Relaxed structures from a DFT study of C substituting for Si at the coincidence interface of C54 TiSi2(001) with Ti-terminated TiN(111)

They can include metastable forms and reference structures, such as a clean host or a free molecule. Learned potentials proposed many of the starting structures, and made any amorphous part.

A periodic cell (CN57Si83Ti118), relaxed in r2SCAN with the first 59 atoms held:
259
Lattice="11.873 4.1324 0 2.3153 12.3972 0 -0.4881 -0.3071 22.7451" pbc="T T T"
N 1.489 0.721 18.71
N 5.993 2.881 18.668
N 3.136 3.07 18.7
N 7.623 5.269 18.695
N 4.684 5.479 18.718
N 9.222 7.666 18.739
N 3.45 8.088 18.72
N 10.833 10.036 18.676
N 7.937 10.29 18.726
N 2.166 10.709 18.737
N 12.441 12.46 18.709
N 9.554 12.662 18.678
N 6.671 12.865 18.701
N 11.152 15.067 18.676
N 10.489 5.062 18.759
N 1.853 5.725 18.753
N 12.097 7.457 18.769
N 6.315 7.886 18.763
N 5.061 10.464 18.775
Ti 6.109 4.567 19.762
Ti 10.93 11.698 19.77
Ti 0.026 -0.016 19.913
Ti 4.564 2.109 19.883
Ti 1.655 2.391 19.912
Ti 8.968 4.285 19.94
Ti 7.717 6.919 19.888
Ti 4.81 7.104 19.927
Ti 12.232 9.164 19.925
Ti 9.324 9.356 19.869
Ti 3.497 9.743 19.923
Ti 8.077 11.992 19.931
Ti 5.141 12.143 19.874
Ti 12.467 14.15 19.894
Ti 9.672 14.332 19.906
Ti 3.227 4.673 19.955
Ti 10.572 6.721 20.025
Ti 1.941 7.447 19.95
Ti 6.492 9.552 20.028
Si 1.203 1.204 22.134
Si 3.486 2.709 22.093
Si 8.522 5.519 22.101
Si 6.182 6.657 22.086
Si 1.659 9.376 22.079
Si 10.833 9.557 22.088
Si 8.543 10.79 22.101
Si 3.856 11.013 22.117
Si 8.488 13.602 22.071
Si 10.798 15.091 22.109
Si 3.765 5.577 22.229
Si 1.316 6.602 22.236
Ti 6.071 3.892 22.257
Ti 1.279 3.96 22.319
Ti 10.782 3.991 22.339
Ti 3.899 8.213 22.34
Ti 8.494 8.15 22.325
Ti 6.212 12.269 22.303
Ti 10.915 12.4 22.256
Si 10.831 6.714 22.496
Si 6.184 9.599 22.482
Ti 5.392 2.265 1.53
Ti 12.526 14.662 1.531
Si 3.05 3.678 1.637
Si 7.824 3.667 1.601
Si 5.334 5.007 1.605
Ti 7.769 6.394 1.621
Si 3.002 9.108 1.626
Ti 10.149 10.53 1.604
Si 3.035 11.905 1.62
Si 12.576 11.923 1.603
Si 5.321 13.278 1.586
Si 10.081 13.271 1.575
Ti 0.682 2.241 1.71
Si 10.096 5.044 1.671
Ti 3.017 6.391 1.683
Si 5.444 7.773 1.72
Si 10.148 7.79 1.724
Si 7.778 9.125 1.717
Si 12.467 9.137 1.669
Ti 5.363 10.544 1.695
Si 7.809 11.879 1.667
Si 10.102 11.955 3.749
Si 7.631 13.29 3.744
Si 12.383 13.298 3.732
Si 0.54 0.849 3.783
Ti 2.961 2.263 3.757
Si 5.386 3.648 3.752
Si 10.124 3.654 3.755
Si 2.928 5.006 3.79
Si 7.657 4.991 3.786
Ti 5.329 6.374 3.809
Ti 10.071 6.398 3.823
Si 2.982 7.793 3.792
Si 7.726 7.774 3.822
Si 12.485 7.803 3.784
Si 5.301 9.131 3.799
Si 10.026 9.174 3.791
Ti 2.932 10.531 3.756
Ti 7.693 10.543 3.815
Ti 12.443 10.561 3.767
Si 5.361 11.949 3.786
Ti 10.035 14.67 3.754
Si 4.201 1.631 5.9
Si 1.73 2.945 5.879
Si 6.476 2.964 5.934
Ti 4.136 4.347 5.922
Ti 8.904 4.352 5.934
Si 11.314 5.744 5.932
Si 1.768 5.752 5.884
Si 4.083 7.101 5.918
Ti 1.73 8.509 5.89
Ti 6.485 8.48 5.944
Ti 11.242 8.489 5.877
Si 4.132 9.882 5.889
Si 6.439 11.218 5.935
Si 11.194 11.249 5.881
Ti 4.106 12.64 5.866
Ti 8.849 12.624 5.893
Si 11.261 14.019 5.908
Si 13.573 15.384 5.887
Si 6.556 5.733 5.967
Si 8.826 7.085 5.95
Si 8.889 9.891 5.95
Si 3.981 11.257 7.907
Ti 1.719 4.343 7.967
Si 1.629 7.094 7.997
Si 11.136 7.152 8.006
Ti 4.036 8.511 8.034
Si 1.703 9.907 8.001
Si 11.153 9.891 7.968
Ti 6.365 12.649 8.046
Si 1.715 1.588 8.057
Si 4.042 2.98 8.089
Ti 11.227 4.37 8.078
Si 8.881 5.748 8.107
Si 4.093 5.767 8.067
Si 6.359 7.119 8.107
Ti 8.787 8.499 8.1
Si 6.424 9.906 8.117
Si 8.714 11.251 8.062
Ti 11.143 12.608 8.072
Si 8.837 13.987 8.051
Si 11.074 15.336 8.063
Ti 6.436 4.363 8.173
Si 12.337 9.179 9.921
Ti 5.359 2.31 10.134
Ti 0.427 2.39 10.085
Ti 2.77 6.387 10.12
Ti 10.019 10.52 10.134
Ti 4.864 10.678 10.125
Ti 12.453 14.848 10.117
Ti 7.566 6.291 10.176
Si 5.244 8.027 10.225
Si 2.689 8.969 10.184
Si 7.234 12.007 10.247
Si 2.806 1.056 10.323
Si 2.748 3.648 10.284
Si 7.721 3.62 10.333
Si 10.081 5.107 10.307
Si 9.972 7.873 10.348
Si 7.746 9.03 10.344
Si 9.843 13.081 10.34
Si 5.008 5.186 10.374
Si 12.304 12.025 10.37
C 2.407 10.55 11.135
Ti 2.316 12.298 12.34
Ti 12.209 9.08 12.395
Ti 1.677 2.34 12.507
Ti 9.008 4.307 12.505
Ti 6.195 4.513 12.527
Ti 3.306 4.761 12.512
Ti 10.625 6.64 12.485
Ti 4.879 7.058 12.507
Ti 6.431 9.509 12.462
Ti 8.185 11.963 12.501
Ti 9.736 14.388 12.492
Ti 4.488 2.132 12.588
Ti 1.984 7.37 12.571
Ti 9.349 9.3 12.582
Ti 3.626 9.752 12.592
Ti 10.954 11.739 12.563
Ti 5.273 12.128 12.571
Ti 12.655 14.069 12.615
Ti 7.77 6.958 12.664
N 3.005 1.4 13.737
N 0.151 1.62 13.681
N 7.533 3.599 13.749
N 4.643 3.809 13.715
N 1.749 4.032 13.664
N 9.143 5.977 13.731
N 6.256 6.19 13.737
N 3.362 6.413 13.729
N 10.748 8.356 13.692
N 5.004 8.76 13.733
N 12.352 10.752 13.685
N 9.48 10.974 13.738
N 6.633 11.19 13.694
N 3.72 11.426 13.704
N 11.089 13.39 13.72
N 8.219 13.608 13.709
N 12.74 15.77 13.7
N 7.845 8.621 13.752
N 2.135 9.017 13.759
Ti 1.507 0.692 14.928
Ti 6.014 2.869 14.929
Ti 3.119 3.073 14.939
Ti 10.511 5.038 14.926
Ti 4.748 5.47 14.939
Ti 1.854 5.68 14.916
Ti 12.12 7.442 14.902
Ti 10.87 10.041 14.921
Ti 7.964 10.262 14.943
Ti 9.593 12.666 14.931
Ti 6.705 12.861 14.944
Ti 11.207 15.043 14.942
Ti 7.638 5.259 14.954
Ti 9.252 7.658 14.971
Ti 6.361 7.874 14.969
Ti 3.485 8.075 14.964
Ti 5.116 10.468 14.95
Ti 2.235 10.701 14.959
Ti 12.476 12.435 14.96
N 0.009 -0.022 16.224
N 4.499 2.144 16.205
N 1.615 2.365 16.211
N 9.017 4.33 16.215
N 6.115 4.542 16.207
N 3.227 4.756 16.209
N 10.628 6.707 16.217
N 7.746 6.931 16.237
N 4.85 7.144 16.233
N 1.972 7.361 16.218
N 12.231 9.096 16.21
N 9.35 9.316 16.224
N 6.466 9.533 16.242
N 3.593 9.755 16.235
N 10.959 11.709 16.206
N 8.074 11.934 16.214
N 5.197 12.144 16.216
N 12.587 14.116 16.218
N 9.698 14.326 16.204
Ti 2.989 1.421 17.488
Ti 0.121 1.653 17.513
Ti 7.502 3.606 17.461
Ti 4.597 3.821 17.474
Ti 1.727 4.039 17.508
Ti 9.116 5.992 17.517
Ti 6.217 6.215 17.487
Ti 3.342 6.419 17.509
Ti 10.733 8.378 17.505
Ti 7.825 8.597 17.526
Ti 4.959 8.826 17.535
Ti 2.064 9.039 17.503
Ti 12.342 10.771 17.476
Ti 9.448 10.979 17.465
Ti 6.568 11.201 17.515
Ti 3.691 11.432 17.498
Ti 11.071 13.393 17.47
Ti 8.193 13.603 17.477
Ti 12.694 15.788 17.507

A periodic cell (CN57Si83Ti118), relaxed in r2SCAN with the first 59 atoms held:
259
Lattice="11.873 4.1324 0 2.3153 12.3972 0 -0.4881 -0.3071 22.7451" pbc="T T T"
N 1.489 0.721 18.71
N 5.993 2.881 18.668
N 3.136 3.07 18.7
N 7.623 5.269 18.695
N 4.684 5.479 18.718
N 9.222 7.666 18.739
N 3.45 8.088 18.72
N 10.833 10.036 18.676
N 7.937 10.29 18.726
N 2.166 10.709 18.737
N 12.441 12.46 18.709
N 9.554 12.662 18.678
N 6.671 12.865 18.701
N 11.152 15.067 18.676
N 10.489 5.062 18.759
N 1.853 5.725 18.753
N 12.097 7.457 18.769
N 6.315 7.886 18.763
N 5.061 10.464 18.775
Ti 6.109 4.567 19.762
Ti 10.93 11.698 19.77
Ti 0.026 -0.016 19.913
Ti 4.564 2.109 19.883
Ti 1.655 2.391 19.912
Ti 8.968 4.285 19.94
Ti 7.717 6.919 19.888
Ti 4.81 7.104 19.927
Ti 12.232 9.164 19.925
Ti 9.324 9.356 19.869
Ti 3.497 9.743 19.923
Ti 8.077 11.992 19.931
Ti 5.141 12.143 19.874
Ti 12.467 14.15 19.894
Ti 9.672 14.332 19.906
Ti 3.227 4.673 19.955
Ti 10.572 6.721 20.025
Ti 1.941 7.447 19.95
Ti 6.492 9.552 20.028
Si 1.203 1.204 22.134
Si 3.486 2.709 22.093
Si 8.522 5.519 22.101
Si 6.182 6.657 22.086
Si 1.659 9.376 22.079
Si 10.833 9.557 22.088
Si 8.543 10.79 22.101
Si 3.856 11.013 22.117
Si 8.488 13.602 22.071
Si 10.798 15.091 22.109
Si 3.765 5.577 22.229
Si 1.316 6.602 22.236
Ti 6.071 3.892 22.257
Ti 1.279 3.96 22.319
Ti 10.782 3.991 22.339
Ti 3.899 8.213 22.34
Ti 8.494 8.15 22.325
Ti 6.212 12.269 22.303
Ti 10.915 12.4 22.256
Si 10.831 6.714 22.496
Si 6.184 9.599 22.482
Ti 5.425 2.244 1.524
Ti 12.562 14.627 1.506
Si 7.862 3.639 1.577
Si 3.083 3.651 1.622
Si 5.373 4.992 1.606
Ti 7.811 6.373 1.602
Si 3.037 9.082 1.637
Ti 10.188 10.503 1.596
Si 3.071 11.869 1.608
Si 7.851 11.853 1.643
Si 12.616 11.894 1.587
Si 10.117 13.244 1.576
Si 5.359 13.253 1.595
Ti 0.713 2.21 1.709
Si 10.133 5.011 1.662
Ti 3.054 6.368 1.681
Si 5.49 7.748 1.702
Si 10.177 7.769 1.71
Si 7.809 9.11 1.707
Si 12.505 9.106 1.681
Ti 5.398 10.519 1.706
Ti 3.093 2.229 3.747
Si 5.505 3.616 3.741
Si 10.295 3.594 3.701
Si 7.78 4.963 3.738
Si 10.248 11.916 3.728
Si 7.762 13.252 3.72
Si 12.522 13.254 3.714
Ti 10.178 14.635 3.732
Si 0.708 0.794 3.788
Si 0.758 3.629 3.789
Si 3.069 4.958 3.782
Ti 5.463 6.339 3.807
Ti 10.215 6.348 3.784
Si 3.129 7.749 3.792
Si 7.848 7.743 3.784
Si 5.439 9.093 3.817
Si 10.188 9.13 3.78
Ti 3.083 10.487 3.773
Ti 7.842 10.506 3.794
Ti 12.589 10.526 3.756
Si 5.482 11.918 3.795
Ti 9.044 4.253 5.798
Si 4.353 1.567 5.862
Si 1.871 2.833 5.905
Si 6.625 2.894 5.894
Ti 4.272 4.289 5.933
Si 6.708 5.637 5.942
Si 11.444 5.637 5.869
Si 1.922 5.664 5.853
Si 4.247 7.038 5.942
Si 9.007 7.071 5.864
Ti 6.66 8.374 5.95
Ti 11.408 8.424 5.901
Ti 1.895 8.466 5.875
Si 4.303 9.794 5.924
Si 9.065 9.797 5.899
Si 6.604 11.151 5.889
Si 11.38 11.219 5.865
Ti 4.242 12.533 5.936
Ti 9.021 12.569 5.853
Si 11.432 13.96 5.883
Si 13.704 15.282 5.906
Si 9.03 5.646 7.785
Si 11.413 6.986 7.948
Si 1.941 7.073 7.882
Si 4.22 2.862 8.043
Ti 1.927 4.232 7.972
Ti 11.437 4.287 8.025
Si 6.758 9.824 8.001
Si 11.507 9.866 7.963
Si 9.08 11.159 7.951
Ti 6.631 12.572 7.961
Si 9.129 13.939 7.995
Si 11.356 15.33 8.006
Si 1.984 1.486 8.143
Ti 6.603 4.25 8.139
Si 4.297 5.711 8.123
Ti 4.391 8.39 8.099
Ti 9.086 8.428 8.09
Si 1.966 9.851 8.107
Si 4.262 11.096 8.066
Ti 11.451 12.58 8.083
Si 6.701 6.914 8.172
Si 7.939 11.929 9.881
Si 12.303 8.646 9.951
Ti 5.595 2.184 10.082
Ti 8.655 5.955 10.124
Ti 2.473 6.13 10.074
Ti 5.569 10.478 10.123
Ti 10.378 10.532 10.11
Ti 0.252 1.857 10.168
Ti 12.689 15.405 10.21
Si 4.772 4.777 10.341
Si 5.717 13.16 10.32
Si 2.7 3.348 10.373
Si 7.72 3.533 10.388
Si 6.163 7.794 10.393
Si 3.413 11.708 10.386
Si 10.124 13.107 10.386
Si 9.997 8.056 10.503
Si 3.627 8.448 10.496
Si 7.966 9.546 10.466
Si 12.62 12.529 10.46
C 10.433 5.025 11.143
Ti 12.175 9.124 12.447
Ti 8.078 11.936 12.386
Ti 4.412 2.156 12.501
Ti 8.994 4.349 12.543
Ti 6.153 4.533 12.492
Ti 3.229 4.785 12.519
Ti 7.705 6.988 12.545
Ti 4.801 7.157 12.511
Ti 1.974 7.434 12.522
Ti 3.548 9.872 12.539
Ti 9.661 14.385 12.531
Ti -0.091 0.039 12.583
Ti 1.6 2.382 12.568
Ti 10.552 6.67 12.564
Ti 9.35 9.35 12.647
Ti 6.446 9.528 12.586
Ti 10.958 11.773 12.582
Ti 5.13 12.138 12.563
Ti 12.53 14.129 12.617
N 2.963 1.422 13.729
N 7.475 3.612 13.749
N 4.6 3.832 13.685
N 1.704 4.062 13.686
N 6.21 6.221 13.671
N 3.32 6.449 13.718
N 4.93 8.824 13.714
N 2.077 9.071 13.72
N 12.34 10.793 13.692
N 9.436 11.031 13.721
N 6.566 11.221 13.7
N 11.037 13.422 13.746
N 8.152 13.612 13.68
N 0.095 1.669 13.776
N 9.081 6.013 13.762
N 10.726 8.39 13.752
N 7.829 8.612 13.766
N 3.662 11.47 13.774
N 12.659 15.801 13.786
Ti 5.953 2.896 14.914
Ti 3.093 3.103 14.936
Ti 7.573 5.29 14.937
Ti 4.72 5.498 14.916
Ti 1.833 5.711 14.92
Ti 10.843 10.067 14.94
Ti 9.548 12.676 14.921
Ti 6.666 12.88 14.913
Ti 1.488 0.713 14.971
Ti 10.472 5.065 14.997
Ti 12.092 7.471 14.959
Ti 9.207 7.685 14.985
Ti 6.324 7.877 14.965
Ti 3.444 8.114 14.951
Ti 7.935 10.289 14.956
Ti 5.054 10.484 14.957
Ti 2.188 10.715 14.975
Ti 12.446 12.462 14.95
Ti 11.156 15.069 14.973
N 4.475 2.152 16.197
N 1.601 2.386 16.233
N 8.975 4.347 16.23
N 6.087 4.554 16.197
N 3.212 4.774 16.206
N 10.602 6.731 16.245
N 7.713 6.946 16.235
N 4.821 7.162 16.221
N 1.951 7.379 16.218
N 12.217 9.123 16.221
N 9.326 9.335 16.23
N 6.441 9.544 16.236
N 3.566 9.766 16.239
N 10.936 11.732 16.207
N 8.047 11.946 16.209
N 5.183 12.156 16.225
N 12.556 14.128 16.229
N 9.659 14.337 16.202
N -0.018 -0.005 16.25
Ti 2.983 1.431 17.491
Ti 0.111 1.663 17.538
Ti 7.485 3.612 17.466
Ti 4.589 3.829 17.466
Ti 1.723 4.05 17.515
Ti 9.098 6.001 17.52
Ti 6.202 6.221 17.48
Ti 3.337 6.426 17.505
Ti 10.722 8.388 17.514
Ti 7.813 8.603 17.527
Ti 4.95 8.831 17.537
Ti 2.055 9.045 17.501
Ti 12.332 10.781 17.478
Ti 9.436 10.987 17.468
Ti 6.56 11.207 17.515
Ti 3.679 11.439 17.502
Ti 11.058 13.398 17.475
Ti 8.182 13.607 17.471
Ti 12.681 15.79 17.524

A periodic cell (CN57Si83Ti118), relaxed in r2SCAN with the first 59 atoms held:
259
Lattice="11.873 4.1324 0 2.3153 12.3972 0 -0.4881 -0.3071 22.7451" pbc="T T T"
N 1.489 0.721 18.71
N 5.993 2.881 18.668
N 3.136 3.07 18.7
N 7.623 5.269 18.695
N 4.684 5.479 18.718
N 9.222 7.666 18.739
N 3.45 8.088 18.72
N 10.833 10.036 18.676
N 7.937 10.29 18.726
N 2.166 10.709 18.737
N 12.441 12.46 18.709
N 9.554 12.662 18.678
N 6.671 12.865 18.701
N 11.152 15.067 18.676
N 10.489 5.062 18.759
N 1.853 5.725 18.753
N 12.097 7.457 18.769
N 6.315 7.886 18.763
N 5.061 10.464 18.775
Ti 6.109 4.567 19.762
Ti 10.93 11.698 19.77
Ti 0.026 -0.016 19.913
Ti 4.564 2.109 19.883
Ti 1.655 2.391 19.912
Ti 8.968 4.285 19.94
Ti 7.717 6.919 19.888
Ti 4.81 7.104 19.927
Ti 12.232 9.164 19.925
Ti 9.324 9.356 19.869
Ti 3.497 9.743 19.923
Ti 8.077 11.992 19.931
Ti 5.141 12.143 19.874
Ti 12.467 14.15 19.894
Ti 9.672 14.332 19.906
Ti 3.227 4.673 19.955
Ti 10.572 6.721 20.025
Ti 1.941 7.447 19.95
Ti 6.492 9.552 20.028
Si 1.203 1.204 22.134
Si 3.486 2.709 22.093
Si 8.522 5.519 22.101
Si 6.182 6.657 22.086
Si 1.659 9.376 22.079
Si 10.833 9.557 22.088
Si 8.543 10.79 22.101
Si 3.856 11.013 22.117
Si 8.488 13.602 22.071
Si 10.798 15.091 22.109
Si 3.765 5.577 22.229
Si 1.316 6.602 22.236
Ti 6.071 3.892 22.257
Ti 1.279 3.96 22.319
Ti 10.782 3.991 22.339
Ti 3.899 8.213 22.34
Ti 8.494 8.15 22.325
Ti 6.212 12.269 22.303
Ti 10.915 12.4 22.256
Si 10.831 6.714 22.496
Si 6.184 9.599 22.482
Ti 5.413 2.251 1.519
Ti 12.548 14.641 1.512
Si 3.067 3.662 1.628
Si 7.852 3.658 1.567
Si 5.361 5.004 1.597
Ti 7.795 6.389 1.6
Si 3.025 9.099 1.637
Ti 10.174 10.508 1.598
Si 3.059 11.884 1.623
Si 12.599 11.897 1.587
Si 10.1 13.246 1.562
Si 5.343 13.264 1.594
Ti 0.701 2.216 1.719
Si 10.121 5.028 1.672
Ti 3.04 6.379 1.684
Si 5.475 7.768 1.707
Si 10.165 7.769 1.721
Si 7.797 9.115 1.712
Si 12.489 9.111 1.677
Ti 5.385 10.533 1.706
Si 7.836 11.861 1.651
Si 5.448 3.633 3.719
Si 10.242 3.609 3.722
Si 7.726 4.976 3.717
Si 10.19 11.926 3.723
Si 7.701 13.266 3.724
Si 12.494 13.263 3.695
Ti 10.122 14.649 3.694
Si 0.648 0.815 3.822
Ti 3.048 2.248 3.756
Si 0.705 3.64 3.796
Si 3.009 4.981 3.79
Ti 5.398 6.359 3.792
Ti 10.161 6.362 3.821
Si 3.062 7.77 3.801
Si 7.805 7.753 3.804
Si 5.37 9.113 3.817
Si 10.132 9.142 3.785
Ti 3.023 10.509 3.788
Ti 7.779 10.517 3.801
Ti 12.532 10.533 3.758
Si 5.424 11.939 3.805
Si 6.605 2.929 5.842
Ti 8.998 4.345 5.795
Si 11.346 13.926 5.786
Si 4.305 1.61 5.884
Si 1.82 2.874 5.905
Ti 4.239 4.313 5.919
Si 1.864 5.701 5.88
Si 6.657 5.681 5.893
Si 11.417 5.688 5.943
Si 8.919 7.042 5.944
Si 4.166 7.071 5.925
Ti 6.579 8.405 5.945
Ti 11.337 8.432 5.898
Ti 1.811 8.486 5.896
Si 4.221 9.835 5.946
Si 8.984 9.787 5.899
Si 6.541 11.176 5.899
Si 11.304 11.206 5.859
Ti 8.959 12.59 5.858
Ti 4.196 12.56 5.964
Si 13.647 15.326 5.952
Si 11.329 15.302 7.734
Si 8.977 11.167 7.943
Ti 1.866 4.27 7.996
Ti 6.615 4.254 8.026
Si 8.973 5.644 8.041
Si 1.776 7.093 7.954
Si 11.241 7.065 8.033
Si 6.624 9.838 8.016
Si 11.355 9.854 7.955
Ti 6.569 12.603 7.969
Ti 11.308 12.58 8.041
Si 8.992 13.976 7.966
Si 1.946 1.559 8.106
Si 4.193 2.925 8.103
Si 4.197 5.737 8.073
Si 6.515 6.949 8.096
Ti 4.236 8.442 8.097
Ti 8.943 8.444 8.094
Si 4.097 11.135 8.128
Ti 11.381 4.324 8.15
Si 1.803 9.897 8.166
Si 12.322 8.903 9.938
Si 7.822 11.858 9.895
Ti 0.517 2.217 10.123
Ti 5.808 2.484 10.148
Ti 2.658 6.205 10.079
Ti 5.482 10.516 10.148
Ti 10.225 10.459 10.102
Ti 11.489 15.03 10.116
Ti 7.56 5.58 10.19
Si 5.928 7.873 10.291
Si 2.814 3.515 10.353
Si 10.275 5.003 10.444
Si 4.919 5.104 10.398
Si 9.974 7.782 10.364
Si 7.889 9.39 10.425
Si 3.507 12.079 10.398
Si 12.529 12.393 10.404
Si 9.992 12.907 10.444
Si 5.778 13.317 10.358
Si 3.465 8.582 10.503
C 7.488 3.6 11.06
Ti 12.203 9.099 12.421
Ti 8.109 11.927 12.393
Ti 4.468 2.144 12.534
Ti 8.947 4.312 12.536
Ti 3.28 4.784 12.535
Ti 10.588 6.664 12.525
Ti 7.72 6.965 12.548
Ti 4.829 7.102 12.471
Ti 1.988 7.43 12.516
Ti 9.698 14.382 12.533
Ti -0.063 0.027 12.574
Ti 1.659 2.372 12.557
Ti 6.171 4.493 12.56
Ti 9.349 9.304 12.588
Ti 6.447 9.511 12.569
Ti 3.588 9.856 12.598
Ti 10.963 11.731 12.575
Ti 5.174 12.143 12.57
Ti 12.562 14.121 12.568
N 2.997 1.418 13.742
N 0.123 1.657 13.742
N 4.608 3.811 13.726
N 1.732 4.051 13.679
N 9.096 6.004 13.738
N 6.231 6.221 13.706
N 3.338 6.445 13.724
N 10.737 8.364 13.709
N 4.945 8.808 13.714
N 2.093 9.055 13.718
N 12.356 10.773 13.679
N 9.449 10.998 13.706
N 6.585 11.209 13.699
N 11.081 13.397 13.732
N 8.177 13.593 13.696
N 7.497 3.598 13.813
N 7.836 8.604 13.755
N 3.676 11.48 13.768
N 12.668 15.786 13.752
Ti 5.973 2.878 14.947
Ti 4.735 5.491 14.928
Ti 1.837 5.701 14.915
Ti 12.106 7.45 14.936
Ti 10.853 10.048 14.92
Ti 7.949 10.279 14.941
Ti 12.47 12.449 14.945
Ti 9.563 12.666 14.918
Ti 6.685 12.868 14.926
Ti 1.491 0.706 14.969
Ti 3.104 3.096 14.952
Ti 10.476 5.056 14.964
Ti 7.604 5.286 14.958
Ti 9.221 7.672 14.963
Ti 6.328 7.881 14.967
Ti 3.458 8.105 14.954
Ti 5.067 10.489 14.964
Ti 2.196 10.71 14.962
Ti 11.187 15.049 14.967
N -0.011 -0.009 16.242
N 4.484 2.144 16.207
N 1.605 2.381 16.233
N 8.99 4.34 16.228
N 6.097 4.551 16.209
N 3.218 4.769 16.209
N 10.608 6.723 16.232
N 7.725 6.945 16.231
N 4.832 7.159 16.225
N 1.959 7.371 16.217
N 12.221 9.114 16.211
N 9.335 9.326 16.219
N 6.452 9.542 16.234
N 3.573 9.764 16.24
N 10.948 11.719 16.197
N 8.062 11.937 16.208
N 5.188 12.153 16.23
N 12.569 14.119 16.226
N 9.676 14.324 16.208
Ti 2.986 1.428 17.491
Ti 0.114 1.662 17.53
Ti 7.491 3.608 17.468
Ti 4.592 3.826 17.474
Ti 1.723 4.048 17.515
Ti 9.105 5.999 17.52
Ti 6.207 6.22 17.483
Ti 3.339 6.425 17.504
Ti 10.726 8.386 17.506
Ti 7.819 8.599 17.523
Ti 4.954 8.83 17.538
Ti 2.057 9.043 17.499
Ti 12.335 10.778 17.476
Ti 9.442 10.982 17.464
Ti 6.565 11.203 17.515
Ti 3.683 11.435 17.504
Ti 11.063 13.393 17.474
Ti 8.187 13.602 17.476
Ti 12.685 15.79 17.517
